Computed values

| compound | symmetry | system | functional | result | experiment |
|---|---|---|---|---|---|
| tetragonal Nd10SiO4(AsO4)9 | No. 82 | - | r²SCAN | mean atomic volume 14.3 A^3/atom | - |
| orthorhombic YPtAu2 | No. 59 | (001) slab | r²SCAN | γ_surf 1.04 J/m2 | - |
| orthorhombic BaO3 | No. 41 | - | HSE | calculated energy band gap 4.49 eV | - |
| rhombohedral LaMoN3 | No. 161 | - | GGA-PBEsol | magnetic moment 0.00 μ_B/atom | - |
| orthorhombic YAlHf2O7 | No. 63 | - | r²SCAN | magnetic moment 0.00 μ_B/atom | - |
| ScZrNbSi3O12 | I41md | - | r2SCAN0 | mean atomic volume 10.4 A^3/atom | - |
| Tb7BiO12 | Pcca | - | HSE | heat of formation -3.35 eV per atom | - |
| rhombohedral La3ScO6 | No. 148 | - | HSE | magnetic moment 0.00 μ_B/atom | - |
| orthorhombic CaMn2O4 | No. 70 | - | r2SCAN+U | crystal density 4.30 g/cm^3 | CaMn2O4 (marokite, Pbcm): density = 4.63 g/cm³ (calculated from X-ray cell) |
| tetragonal Hf3Zr4Pd4 | No. 129 | - | GGA-PBEsol | shear modulus of elasticity 58 GPa; modulus of elasticity 153 GPa | - |
| LaHf2NbN4 | R-3m | - | GGA-PBEsol | shear modulus of elasticity 152 GPa; modulus of elasticity 376 GPa | - |
| hexagonal TaAlB4 | No. 191 | - | r²SCAN | shear modulus of elasticity 186 GPa; modulus of elasticity 442 GPa | - |